Simulation summary

Formula & Case & Functional & Remark & Result \\
\hline
B substituting for Si at the Σ5 (210)[001] symmetric tilt grain boundary in fluorite NiSi$_2$ & substituting on the most compressed Si site, one solute atom per 1.30 nm² & DFT (r2SCAN) & not checked against measurements & ΔE$_{seg}$ from a substitutional site in bulk NiSi$_2$ (negative = attractive) -0.01 eV \\
Cl substituting for Ni at the metastable form of the coincidence interface of Si-terminated NiSi2(111) with N-terminated TiN(111) & one solute atom per 0.88 nm², matched at 7:12 surface cells, rotated by 10.9°, TiN strained by -2.8% and -2.8% & DFT (r2SCAN) & not checked against measurements; an idealized interface, with no sites tried inside the TiN; the clean interface may be only metastable; the solute relaxes over 1 Å off that site & E$_{seg}$,min (from a substitutional site in bulk NiSi$_2$, negative if bound) -4.30 eV \\